When Ba2AgAl3 (space group Cm) is calculated with r2SCAN meta-GGA, the Ba-5d N(E_F) per eV per Ba atom is 0.74, the Ag-4d N(E_F) per eV per Ag atom is 0.070 and the Al-3p N(E_F) per eV per Al atom is 0.53.
When HfTiAs2 (space group P63mc) is calculated with r2SCAN meta-GGA, the V/N is 18.6 Å^3/atom.
When Mg4Co7As6 (space group Im-3m) is calculated with r2SCAN meta-GGA, the V/N is 13.6 Å^3/atom.
We ran r2SCAN meta-GGA on BaCd(SeO4)2 (space group R-3) and found that its nearest-neighbour bond length d(Se–O) is 1.65 angstrom, its nearest-neighbour bond length d(Cd–O) is 2.30 angstrom and its nearest-neighbour bond length d(Ba–O) is 3.00 angstrom.
We ran r2SCAN meta-GGA on CaYNi2P2 (space group P-3m1) and found that its rigidity modulus is 59.0 GPa, its E-modulus is 150 GPa, its Poisson's ratio is 0.27, its D_calc is 4.95 g/cm³, its bulk modulus (K) is 106 GPa and its elastic anisotropy (universal index) is 0.21.
We ran r2SCAN meta-GGA on Al2GeS4 (space group Cccm) and found that its principal EFG component V_zz at the Al site is -1.42 ×10²¹ V/m², its EFG asymmetry (Al) is 0.42, its modulus of the aluminum nuclear quadrupole coupling e²Qq/h is 5.03 MHz, its highest zero-field quadrupole resonance frequency of the Al nuclei is 1.46 MHz, its principal EFG component V_zz at the Ge site is -1.77 ×10²¹ V/m² and its EFG asymmetry (Ge) is 0.64.
When Ca2MgFeO6 (space group C2/m) is calculated with r2SCAN+U, the magnetization M is 0.40 μB/atom.
When K2Pd2NpSe4 (space group C2/m) is calculated with r2SCAN+rVV10, the saturation magnetisation μ_0M_s is 0.15 T and the P(E_F) is 3 %.
When Ag2MnGeTe4 (space group I-42m) is calculated with r2SCAN+rVV10 shifted to the HSE06 gap, the ordinary refractive index at 589 nm is 2.95 and the n_c(589 nm) is 3.11.
When MgCdPo2 (space group R3m) is calculated with r2SCAN+rVV10 shifted to the HSE06 gap, the calculated absorption onset energy minus bandgap is 0.07 eV, the absorption threshold for vertical transitions at α = 10 μm⁻¹ is 2.25 eV, the α_dir(589 nm) is 8.2 per μm and the ideal solar cell efficiency for a 0.5 μm thick absorber with direct absorption only is 27.0 %.
When CrCmPoO6 (space group P-31c) is calculated with r2SCAN meta-GGA, the m_e* in the ab plane is 2.1 m₀ and the electron mass parallel to the c-axis is 1.5 m₀.
When Ca(BC4N4)2·3H2O (space group P-1) is calculated with r2SCAN+rVV10, the nearest-neighbour bond length d(O–H) is 0.96 angstrom, the nearest-neighbour bond length d(C–N) is 1.15 angstrom, the nearest-neighbour bond length d(B–C) is 1.58 angstrom and the nearest-neighbour bond length d(Ca–O) is 2.37 angstrom.
We ran r2SCAN+rVV10 on Y6IrTe5 (space group C2/m) and found that its rigidity modulus is 33.0 GPa, its E-modulus is 82.5 GPa, its Poisson's ratio is 0.25, its D_calc is 6.47 g/cm³, its bulk modulus (K) is 54.8 GPa and its elastic anisotropy (universal index) is 0.41.
We ran r2SCAN meta-GGA on La4AgN2 (space group Cmcm) and found that its heat of formation is -0.88 eV atom⁻¹.
When RbBi2(SeO3)F5 (space group P21/c) is calculated with r2SCAN meta-GGA, the hole mass along the b-axis is 0.71 m₀, the c-axis hole effective mass is 0.75 m₀ and the a-axis hole mass m_h,a is 4.4 m₀.
We ran r2SCAN+rVV10 on Cs2ThI6 (space group Fm-3m) and found that its energy above the convex hull is 0.0 meV per atom, its cohesive energy is 3.49 eV atom⁻¹, its D_calc is 4.91 g/cm³ and its ΔE_f with SOC is -1.626 eV atom⁻¹.
We ran r2SCAN meta-GGA on Ti2IrGa3 (space group P6_3/mmc) and found that its occupation n_4p per Ga atom is 2.3 and its mean energy of the filled gallium 4p states measured from the Fermi level is -3.72 eV.
We ran r2SCAN meta-GGA on LiCu3O2 (space group Ibam) and found that its electron density-of-states effective mass is 0.28 m₀, its effective density of states in the conduction band at 300 K is 3.7e+18 per cm³, its energy distance from the lowest conduction band to the next is 0.36 eV, its m_h* is 1.1 m₀, its m*_DOS,h is 1.5 m₀ and its N_v at 300 K is 4.5e+19 per cm³.
We ran r2SCAN+rVV10 on PuSn2Sb (space group P4/mmm) and found that its V/N is 25.4 Å^3/atom.
We ran r2SCAN+U on MnTiV4O12 (space group C2) and found that its principal EFG component V_zz at the Mn site is -3.92 ×10²¹ V/m², its EFG asymmetry (Mn) is 0.73, its modulus of the manganese nuclear quadrupole coupling e²Qq/h is 31.2 MHz, its highest zero-field quadrupole resonance frequency of the Mn nuclei is 8.64 MHz, its principal EFG component V_zz at the Ti site is 2.28 ×10²¹ V/m² and its EFG asymmetry (Ti) is 0.40.
We ran r2SCAN meta-GGA on EuB2Se4 (space group I422) and found that its saturation magnetisation μ_0M_s is 0.53 T.
When Nb3CS3 (space group P2_1/m) is calculated with r2SCAN meta-GGA, the heat of formation is -1.09 eV atom⁻¹.
When V6Mo5Pt (space group Immm) is calculated with r2SCAN meta-GGA, the N(E_F) with SOC is 0.49 per eV per atom.
We ran r2SCAN meta-GGA on CrMnFeGe (space group F-43m) and found that its local magnetic moment on Cr is -2.82 Bohr magnetons, its local magnetic moment on Mn is 3.39 Bohr magnetons, its local magnetic moment on Fe is 0.65 Bohr magnetons and its local magnetic moment on Ge is 0.04 Bohr magnetons.
When SrY4S6 (space group Cmcm) is calculated with r2SCAN meta-GGA, the mean Bader atomic volume of strontium is 18.7 Å³, the mean Bader atomic volume of yttrium is 15.0 Å³ and the mean Bader atomic volume of sulfur is 29.8 Å³.
We ran r2SCAN meta-GGA on La2RhZn2 (space group C2/m) (remark: metallic, and in good metals electrons carry most of the heat) and found that its ratio of bulk modulus to shear modulus is 3.16, its longitudinal sound velocity v_L is 3.42 km/s, its transverse sound velocity is 1.61 km/s, its mean sound speed is 1.82 km/s, its Debye temperature is 186 K and its minimum lattice thermal conductivity is 0.44 W m-1 K-1.
We ran r2SCAN+rVV10 on C17H17NO4Zn (space group C2) and found that its mean Bader atomic volume of nitrogen is 9.9 Å³, its mean Bader atomic volume of hydrogen is 6.6 Å³, its mean Bader atomic volume of zinc is 9.7 Å³, its mean Bader atomic volume of carbon is 10.3 Å³ and its mean Bader atomic volume of oxygen is 16.6 Å³.
We ran r2SCAN+rVV10 on AgScSnTe3 (space group P21/m) and found that its electron m* at 7° relative to the c axis is 0.22 m₀, its electron effective mass along b is 0.62 m₀ and its m_e* (7° from a*) is 1.6 m₀.
When Lu3Co (space group Pnma) is calculated with r2SCAN meta-GGA, the rigidity modulus is 23.1 GPa, the E-modulus is 61.1 GPa, the Poisson's ratio is 0.32, the D_calc is 10.5 g/cm³, the bulk modulus (K) is 57.6 GPa and the elastic anisotropy (universal index) is 0.89.
When Sc2Mg (space group P-3m1) is calculated with r2SCAN meta-GGA, the absorption cross section per particle volume (C_abs/V) for a small sphere immersed in water, 400 to 700 nm is 18 μm²/μm³ and the absorption cross section per particle volume (C_abs/V) for a small sphere immersed in water, 700 to 1350 nm is 5.6 μm²/μm³.
We ran r2SCAN meta-GGA on LaCu2GaSn (space group P4/nmm) and found that its plasma energy is 4.89 eV, its root mean square (RMS) electron velocity on the Fermi surface is 6.74 ×10⁵ m/s, its bulk resistivity × electron mean free path is 14.7 ×10⁻¹⁶ Ω m², its smallest intraband plasma frequency is 4.22 eV, its ħω_p (max) is 5.19 eV and its figure of merit ρλ along the optimal transport axis is 12.8 ×10⁻¹⁶ Ω m².
We ran r2SCAN meta-GGA on Li3RhH6 (space group Pnma) and found that its principal EFG component V_zz at the Rh site is 1.81 ×10²¹ V/m² and its EFG asymmetry (Rh) is 0.28.